With LDA, we obtain for Ag substituting for Hg in CsCl-type LiHg (space group Pm-3m) (1 in 16) a DOS near EF (about ±0.4 eV) of 0.307 states/eV per atom.
Calculations on a neutral C-on-N antisite in Ta6CN2 (space group P-31m) (27-atom cell) with PBEsol yield a DOS near EF (about ±0.4 eV) of 0.328 states/eV per atom.
With PBE, we obtain for Sn_{In} in hcp indium (1 of 36 replaced) a DOS near EF (about ±0.4 eV) of 0.473 states/eV per atom.
With LDA, we obtain for ordered Si₀.₅Sn₀.₃₇₅Ge₀.₁₂₅ (space group P4̄3m, #215) a DOS near EF (about ±0.4 eV) of 0.052 states/eV per atom.
Calculations on a neutral C vacancy in TiNbC2 (space group R-3m) (28-atom cell) with r2SCAN yield a DOS near EF (about ±0.4 eV) of 0.271 states/eV per atom.
Calculations on ordered Hf₀.₅Ti₀.₅MoO₄ (space group Pmmm, #47) with AM05+U yield a DOS near EF (about ±0.4 eV) of 0.073 states/eV per atom, a spin polarization ratio near the Fermi energy of 97.59 % and a largest single-site spin moment (m_max) of 1.825 μB.
With r2SCAN+rVV10, we obtain for P_{N} (site 2 of 2) in HfTi₂N₃ (space group Immm, #71) (16.7% P-doped) a DOS near EF (about ±0.4 eV) of 0.399 states/eV per atom.
With PBEsol, we obtain for Hf₂ZrW₃N₆ (space group P3, #143) a DOS near EF (about ±0.4 eV) of 0.148 states/eV per atom and an E_mix (ref. ZrWN₂ and HfWN₂, both P3) of -3.280 meV/atom.
Calculations on Ti_{Mo}× (site 1 of 2) in TiMo₂ReS₈ (space group Pmm2, #25) (periodic cell with 24 atoms) with r2SCAN yield a DOS near EF (about ±0.4 eV) of 0.271 states/eV per atom.
With r2SCAN, we obtain for Ga_{In} in Sc₆In₂CN (space group Fm3̄m, #225) (1 of 8 replaced) a DOS near EF (about ±0.4 eV) of 0.318 states/eV per atom.
With PBE, we obtain for V_{Ca}× (site 2 of 2) in Ca₃LaSi₈ (space group P4̄m2, #115) (periodic cell with 24 atoms) a DOS near EF (about ±0.4 eV) of 0.337 states/eV per atom.
Calculations on Te_{P} (next to 1 Mo, 4 Ta and 1 W) in ordered TaW₀.₅Mo₀.₅P₂ (space group Amm2, #38) (1 of 12 replaced) with r2SCAN+D3(BJ) yield a DOS near EF (about ±0.4 eV) of 0.326 states/eV per atom.
Calculations on O_{N} (next to 6 Ti) in ordered Zr₀.₄Ti₀.₆N (space group R3̄m, #166) (20% O-doped) with PBEsol+U yield a DOS near EF (about ±0.4 eV) of 0.447 states/eV per atom.
Calculations on Na substituting for Zr in ZrNi2 (space group Fd-3m) (1 in 8) with PBE yield a DOS near EF (about ±0.4 eV) of 0.960 states/eV per atom.
With PBEsol, we obtain for V_{B}× in Co₃NiB₂ (space group Cmmm, #65) (periodic cell with 36 atoms) a DOS near EF (about ±0.4 eV) of 1.014 states/eV per atom, a spin polarization ratio near the Fermi energy of -44.95 %, a total magnetic moment per cell of 18.26 μB and a largest single-site spin moment (m_max) of 1.275 μB.
Calculations on ordered AuZn₀.₂₅Cd₀.₇₅ (space group R3̄m, #166) with AM05 yield a DOS near EF (about ±0.4 eV) of 0.291 states/eV per atom and a frequency of the highest optical mode at Γ in the computed cell of 187.6 cm⁻¹.
With LAK, we obtain for Cl substituting for C in rock-salt NbC (space group Fm-3m) (6.25% Cl) a DOS near EF (about ±0.4 eV) of 0.319 states/eV per atom.
With PBE, we obtain for ordered WGe₀.₂₅Si₁.₇₅ (space group Amm2, #38) a DOS near EF (about ±0.4 eV) of 0.158 states/eV per atom.
Calculations on PtAuSn4 (space group R-3m) with RPBE (remark: doubtful) yield a DOS near EF (about ±0.4 eV) of 0.484 states/eV per atom.
With r2SCAN, we obtain for Ag substituting for Cd in Cu2Cd Laves phase (space group P63/mmc) (25% Ag) a DOS near EF (about ±0.4 eV) of 0.342 states/eV per atom.
With r2SCAN+D3(BJ), we obtain for ordered Si₁.₅Ge₀.₅C (space group Imm2, #44) a DOS near EF (about ±0.4 eV) of 0.120 states/eV per atom.
Calculations on Ti₅RuAl₁₀ (space group P4mm, #99) with LAK yield a DOS near EF (about ±0.4 eV) of 0.470 states/eV per atom.
With LDA, we obtain for v_{S}× (4-fold site) in V₄GeS₈ (space group I4̄m2, #119) (periodic cell with 26 atoms) a DOS near EF (about ±0.4 eV) of 0.568 states/eV per atom, a spin polarization ratio near the Fermi energy of 6.77 %, a total magnetic moment per cell of 3.513 μB and a largest single-site spin moment (m_max) of 1.068 μB.
Calculations on Ge_{Sn} (site 1 of 2) in Ni₂CuSn (space group Amm2, #38) (1 of 8 replaced) with PBE yield a DOS near EF (about ±0.4 eV) of 0.607 states/eV per atom.
Calculations on CsAgF₃ (space group I4/mcm, #140) with PBEsol yield a DOS near EF (about ±0.4 eV) of 0.245 states/eV per atom.
With revTPSS, we obtain for C_{P} in Ga₂NP (space group P3m1, #156) (1 of 9 replaced) a DOS near EF (about ±0.4 eV) of 0.101 states/eV per atom.
With r2SCAN, we obtain for Hg substituting for Cu in CaCuP (space group P63/mmc) (1 in 8) a DOS near EF (about ±0.4 eV) of 0.272 states/eV per atom.
With PBEsol, we obtain for V_{C}× (next to 3 Ge and 1 Si) in Si₂CGe (space group Pm, #6) (periodic cell with 32 atoms) a DOS near EF (about ±0.4 eV) of 0.160 states/eV per atom.
With LDA, we obtain for Mg_{Sc} in ScVBr₆ (space group P3̄1m, #162) (1 of 6 replaced) (remark: doubtful) a DOS near EF (about ±0.4 eV) of 0.458 states/eV per atom and a spin polarization ratio near the Fermi energy of 97.86 %.
With r2SCAN+rVV10, we obtain for As_{S} (next to 3 Zr) in ZrMoS₄ (space group P6̄m2, #187) (25% As-doped) a DOS near EF (about ±0.4 eV) of 0.255 states/eV per atom.
Calculations on V_{B}× in MoB₄ (molybdenum tetraboride) (space group Immm, #71) (periodic cell with 25 atoms) with LDA (remark: doubtful: the average over energy may be far from the value at the Fermi level itself, and can even change the other way) yield a DOS near EF (about ±0.4 eV) of 0.234 states/eV per atom.
Calculations on V_{Ga}× in Nb₃Ga₂ (space group P4/mbm, #127) (periodic cell with 30 atoms) with PBEsol yield a DOS near EF (about ±0.4 eV) of 0.557 states/eV per atom.